Re2SeTe3 in P-1, neutral Te interstitial, 36-atom cell, from the pure elements | PBEsol (remark: doubtful: it includes the strain energy of another functional's geometry) | defect formation energy 2.69 eV
BaSr2Ca4 in P3m1, neutral Sr-on-Ba antisite, 28-atom cell, from the pure elements | HSE06 (remark: doubtful: it includes the strain energy of another functional's geometry) | defect formation energy -0.09 eV